Simulation summary

1. scheelite-type NaO₄I, (001)-plane biaxial strain: +1%: DFT (LDA) theoretical Eg (direct) 1.255 eV
2. barium acetylide (No. 12): DFT (LDA) theoretical Eg (direct) 2.028 eV
3. rubidium lithium tungsten oxide (RbLiWO₄) (No. 173): evGW@r2SCAN theoretical Eg (direct) 7.731 eV
4. Ga₃Sc₄BN₈ (No. 156): hybrid DFT (HSE06) theoretical Eg (direct) 2.959 eV
5. barium strontium hafnium sulfide (BaSrHfS₄) (No. 65), (001)-plane biaxial strain: +1%: M08-HX theoretical Eg (direct) 3.996 eV
6. MgIn2SiN4 (I-42m), +2.4% biaxial strain in the (001) plane, other dimensions held: HSE12 theoretical Eg (direct) 2.801 eV
7. C₁₆H₁₂N₈Se₂ (No. 2), under 4.5 GPa: SCAN0 theoretical Eg (direct) 3.527 eV
8. potassium lanthanum oxide (KLaO₂) (No. 194): GW (G0W0@PBE) theoretical Eg (direct) 5.316 eV
9. Zn₂Si₂P₃Sb (No. 5), fixed Zn₂Si₂As₃Sb cell: HSEsol theoretical Eg (direct) 1.510 eV
10. SeOH2 (Pca21): HSE06+D3 theoretical Eg (direct) 3.488 eV, direction-averaged hole mass mh (harmonic mean) 1.899 m0
11. In2Al2P3Sb (Cm): r2SCANh theoretical Eg (direct) 1.256 eV
12. CsKCu2C4 (P4/mmm): M08-HX theoretical Eg (direct) 5.251 eV, median energy of optical transitions 10.08 eV
13. C₆H₁₄N₄O₄Te₂ (No. 2), under 2 GPa: rev-vdW-DF2 theoretical Eg (direct) 1.446 eV
14. thallium zinc iodide (TlZn₂I₅) (No. 5), fixed CsZn₂I₅ cell: HISS+SOC theoretical Eg (direct) 3.812 eV, direction-averaged hole mass mh (harmonic mean) 1.414 m0
15. Rb₄O₈ICl₃ (No. 44), uniaxial strain ∥ [010]: +1%: hybrid DFT (HSE06) theoretical Eg (direct) 3.109 eV
16. cadmium indium vanadium arsenide (Cd₂InVAs₄) (No. 82), (001)-plane biaxial strain: +0.75%: hybrid DFT (HSE06) (remark: doubtful: the k-points may have missed a band edge, or a crossing of bands) theoretical Eg (direct) 0.981 eV
17. α-tin(II) selenide (No. 62), uniaxial strain ∥ [001]: -0.75%: hybrid DFT (HSE06) theoretical Eg (direct) 1.394 eV [observed: unstrained SnSe (orthorhombic, Pnma): smallest direct gap = 1.2 eV (300 K)]
18. Ca2TeF2 (P-3m1), -0.5% biaxial strain in the (11-20) plane: hybrid DFT (HSE06) theoretical Eg (direct) 2.457 eV, strain energy per atom 0.316 meV per atom, average in-plane stress (σxx + σyy)/2 (tensile > 0) -0.486 GPa
19. CsNa2BiSe4 (I-42m): DFT (LDA) theoretical Eg (direct) 0.640 eV
20. In₇GaSe₄S₄ (No. 156): evGW0@r2SCAN theoretical Eg (direct) 1.556 eV
21. Cu3N (Pm-3m), -1.6% biaxial strain in the (110) plane: hybrid DFT (HSE06) theoretical Eg (direct) 1.401 eV [observed: Cu3N (Pm-3m): smallest direct gap = 2.22 eV (film, deposited at N2 flow ratio 0.7, 5.0 Pa, Tauc plot)]
22. sodium gold hafnium telluride (NaAu₃HfTe₄) (No. 215): r2SCAN+SOC theoretical Eg (direct) 1.037 eV
23. Ba₂MgS₂Br₂ (No. 139), (001)-plane biaxial strain: +3.6%: r2SCANh theoretical Eg (direct) 4.061 eV
24. CdZn₃S₃Se (No. 8), fixed MgZn₃S₃Se cell: DD-r2SCANH theoretical Eg (direct) 3.119 eV